Simulation summary

short-circuited Mo(110)/Pca2_1-Hf0.5Zr0.5O2(001)/Mo(110) heterostructure, 8 cation planes thick, ordered alloy, bcc Mo strained to fit the film, abrupt single-domain model, polarization counted from cubic fluorite, with Nb in place of the metal of the electrode's first plane at its top interface, polarized toward the top interface, at the interface that the polarization points toward by r2SCAN+rVV10 (remark: not checked against measurements; the film reconstructed here) => areal density of Hf(film)–Nb(electrode) contacts 13.9 per nm², minimum d(Hf–Nb) across the interface (film Hf, electrode Nb) 2.92 Å, average Hf(film)–Nb(electrode) contact distance 3.31 Å